At the DFT-PBEsol level, neutral antisite selenium on the sulfur sublattice (Se_{S}) (site 2 of 4) in Zn4S2SeTe [P3m1] (relative to the pure elements, supercell of 48 atoms) shows a formation energy of 0.22 eV.

According to DFT (r2SCAN), neutral interstitial fluorine (F_{i}) in elpasolite-type K2LiFeF6 (relative to the pure elements, supercell of 30 atoms) (remark: doubtful) has a formation energy of 1.32 eV.

At the hybrid DFT (HSE06) level, a neutral vacant palladium site (Va_{Pd}) (site 1 of 5) in Pd14AuBi [P4/mmm] (relative to the pure elements, supercell of 32 atoms) (remark: doubtful: it includes the strain energy of another functional's geometry) shows a formation energy of 1.20 eV.

According to r2SCAN+rVV10, a neutral Cu vacancy (site 1 of 2) in SrNiCu2 [R3m] (32-atom cell, from the pure elements) has a formation energy of 1.55 eV.

According to PET-OMat-S (machine-learned potential), a neutral Ag-on-Mo antisite (site 3 of 3) in Mo5Ag [C2/m] (36-atom cell, Ag-rich) has a formation energy of 1.41 eV.

At the DFT (r2SCAN) level, a neutral vacant niobium site (Va_{Nb}) in NbVFe2 [P4/mmm] (relative to the pure elements, supercell of 32 atoms) (remark: doubtful) shows a formation energy of 2.97 eV.

At the BEEF-vdW level, a neutral H interstitial in Zr4SnC2Sb [P-6m2] (32-atom cell, from the pure elements) shows a formation energy of 0.54 eV.

According to DFT (r2SCAN), neutral antisite scandium on the yttrium sublattice (Sc_{Y}) (site 1 of 2) in Y3Sc2InN6 [P2/m] (relative to the pure elements, supercell of 24 atoms) has a formation energy of -0.40 eV.

According to DFT (LDA), a neutral N interstitial in Nb4AlB [P4/mcc] (24-atom cell, from the pure elements) (remark: doubtful: it includes the strain energy of another functional's geometry) has a formation energy of -1.78 eV.

According to hybrid DFT (HSE06), neutral antisite platinum on the selenium sublattice (Pt_{Se}) (site 2 of 2) in Pt3TeSSe4 [P3] (relative to the pure elements, supercell of 27 atoms) (remark: doubtful: it includes the strain energy of another functional's geometry) has a formation energy of 0.63 eV.

According to DFT-PBEsol, a neutral vacant copper site (Va_{Cu}) in Pd5Cu2Sb [C2/m] (relative to the pure elements, supercell of 32 atoms) has a formation energy of 1.21 eV.

According to DFT-PBEsol, neutral interstitial hydrogen (H_{i}) in LiSrCrF6 [P312] (relative to the pure elements, supercell of 27 atoms) has a formation energy of 2.04 eV.

According to DFT-PBEsol, a neutral Cu interstitial in H4CoO2Br2 [C2/m] (27-atom cell, from the pure elements) has a formation energy of 1.31 eV.

At the SevenNet-l3i5 (machine-learned potential) level, a neutral Pd vacancy (site 3 of 4) in Pd9Ag2Sn [P4/mmm] (24-atom cell, from the pure elements) shows a formation energy of 1.18 eV.

According to TM, neutral antisite titanium on the tellurium sublattice (Ti_{Te}) in TiSbTe [C2/m] (relative to the pure elements, supercell of 30 atoms) (remark: doubtful: it includes the strain energy of another functional's geometry) has a formation energy of 2.88 eV.

At the DFT (r2SCAN) level, neutral antisite scandium on the indium sublattice (Sc_{In}) (site 1 of 2) in ScInAlN3 [P3m1] (relative to the pure elements, supercell of 36 atoms) (remark: doubtful: it includes the strain energy of another functional's geometry) shows a formation energy of -3.79 eV.

According to DFT (r2SCAN), neutral antisite cobalt on the germanium sublattice (Co_{Ge}) (9-fold site) in La2CoGe2 [C2/m] (relative to the pure elements, supercell of 30 atoms) has a formation energy of 1.73 eV.

At the PET-OMat-S (machine-learned potential) level, a neutral Si vacancy in CoAlSi [P21/m] (36-atom cell, from the pure elements) shows a formation energy of 2.40 eV.

At the hybrid DFT (HSE06) level, a neutral vacant lithium site (Va_{Li}) in Li2VF6 [P42/mnm] (relative to the pure elements, supercell of 36 atoms) (remark: doubtful: it includes the strain energy of another functional's geometry) shows a formation energy of 5.95 eV.

According to hybrid DFT (HSE06), neutral interstitial nitrogen (N_{i}) in MgSc2Zn [P4mm] (relative to the pure elements, supercell of 32 atoms) (remark: doubtful: it includes the strain energy of another functional's geometry) has a formation energy of -3.40 eV.

According to SevenNet-l3i5 (machine-learned potential), a neutral vacant nickel site (Va_{Ni}) in Ba2RhNi [R3m] (relative to the pure elements, supercell of 28 atoms) has a formation energy of 0.03 eV.

According to r2SCAN+SOC, neutral interstitial platinum (Pt_{i}) in CaPt2GeSi [P4/nmm] (relative to the pure elements, supercell of 30 atoms) has a formation energy of 1.13 eV.

According to DFT (r2SCAN), a neutral vacant indium site (Va_{In}) (site 2 of 3) in Au4In7Bi [P-43m] (relative to the pure elements, supercell of 24 atoms) has a formation energy of 1.02 eV.

According to MS1, a neutral vacant tantalum site (Va_{Ta}) (site 3 of 5) in Ta5VC3 [P3m1] (relative to the pure elements, supercell of 36 atoms) (remark: doubtful: it includes the strain energy of another functional's geometry) has a formation energy of 4.94 eV.

At the DFT (r2SCAN) level, neutral antisite magnesium on the silver sublattice (Mg_{Ag}) in Mg4Ag3 [R-3] (28-site supercell, μ_Ag at the Ag-rich limit) shows a formation energy of 0.79 eV.

At the r2SCAN+SOC level, a neutral Ag interstitial in YAg6Al4 [P-6m2] (33-atom cell, from the pure elements) (remark: doubtful: it includes the strain energy of another functional's geometry) shows a formation energy of 1.62 eV.

According to OFR2, neutral interstitial nickel (Ni_{i}) in Ni2Cu4Al9 [P-3m1] (relative to the pure elements, supercell of 45 atoms) (remark: doubtful: it includes the strain energy of another functional's geometry) has a formation energy of -0.94 eV.

At the DFT (r2SCAN) level, neutral interstitial silver (Ag_{i}) in NaAg2SbBr6 [R3] (relative to the pure elements, supercell of 30 atoms) shows a formation energy of 1.69 eV.

At the rev-vdW-DF2 level, a neutral vacant zirconium site (Va_{Zr}) (next to 4 S and 2 Se) in a sheet of Zr3S2Se4 (relative to the pure elements, supercell of 27 atoms) (remark: doubtful: it includes the strain energy of another functional's geometry) shows a formation energy of 6.61 eV.

At the hybrid DFT (HSE06) level, a neutral vacant tantalum site (Va_{Ta}) (14-fold site) in Ta8Ir [I4/mmm] (27-site supercell, μ_Ta at the Ta-rich limit) (remark: doubtful: it includes the strain energy of another functional's geometry) shows a formation energy of 4.02 eV.

At the PET-OMAD-S (machine-learned potential) level, neutral interstitial hydrogen (H_{i}) in In3BN4 [P-43m] (relative to the pure elements, supercell of 64 atoms) shows a formation energy of -0.88 eV.

At the DFT (LDA) level, a neutral vacant yttrium site (Va_{Y}) (site 1 of 2) in CaY2ZrP4 [P2/m] (relative to the pure elements, supercell of 32 atoms) (remark: doubtful: it includes the strain energy of another functional's geometry) shows a formation energy of 6.68 eV.